* SiCl-covered Ni/Si-terminated NiSi(111), surface cell area 1.16 nm²: RPBE//rev-vdW-DF2 (remark: not checked against measurements; the surface itself rearranges; at best metastable in rev-vdW-DF2) coverage-dependent average formation energy per adsorbate, θ = 11.2 nm⁻², relative to SiH₄, HCl and H₂ in the gas phase -0.01 eV
* adlayer of IrCp on Ir(111), surface cell area 1.61 nm²: RPBE//rev-vdW-DF2 (remark: not checked against measurements; a forced packing, past saturation) average formation energy per adsorbate at a coverage of 5.6 nm⁻², relative to bulk Ir and gas-phase CH₄ and H₂ 8.06 eV
* (CH₃)₃CN/NbSi₂(10-12) adlayer system with Si termination, surface cell area 1.53 nm²: optB88-vdW//rev-vdW-DF2 (remark: not checked against measurements) coverage-dependent average formation energy per adsorbate, θ = 0.7 nm⁻², relative to CH₄, NH₃ and H₂ in the gas phase 1.41 eV, coverage-dependent average formation energy per adsorbate, θ = 1.3 nm⁻², relative to CH₄, NH₃ and H₂ in the gas phase 1.42 eV, coverage-dependent average formation energy per adsorbate, θ = 2.0 nm⁻², relative to CH₄, NH₃ and H₂ in the gas phase 1.45 eV, coverage-dependent average formation energy per adsorbate, θ = 2.6 nm⁻², relative to CH₄, NH₃ and H₂ in the gas phase 1.55 eV, coverage-dependent average formation energy per adsorbate, θ = 3.3 nm⁻², relative to CH₄, NH₃ and H₂ in the gas phase 1.76 eV, coverage-dependent average formation energy per adsorbate, θ = 3.9 nm⁻², relative to CH₄, NH₃ and H₂ in the gas phase 2.02 eV
* Si-terminated TiSi(210) (unit cell with b < c < a) with an adsorbed layer of SiF, surface cell area 0.97 nm²: r²SCAN+rVV10//rev-vdW-DF2 (remark: not checked against measurements; lies above a mixture of thinner and denser layers in rev-vdW-DF2) coverage-dependent average formation energy per adsorbate, θ = 4.1 nm⁻², relative to HF, SiH₄ and H₂ in the gas phase -1.47 eV